Calculated properties

Ca in 400 nm of Ga20In16N36, doped to 3e16 cm⁻³ / SRH generation in a device model with HSE06 levels and capture coefficients / log10(J_dark) -23.9 A/cm²
oxygen in a 3-micron silicon layer with a doping density of 3×10^14 cm^-3 / drift-diffusion with capture rates from HSE06-corrected PBE levels and PBE couplings / log10(J_dark) -18.5 A/cm²